DFT results

formula; space group; theory; average on-site harmonic force constant for copper [N/m]; average on-site harmonic force constant for aluminum [N/m]; average on-site harmonic force constant for arsenic [N/m]; average on-site harmonic force constant for selenium [N/m]
Al3CuAs2Se2; P-4m2; DFT (r2SCAN); 61; 162; 184; 142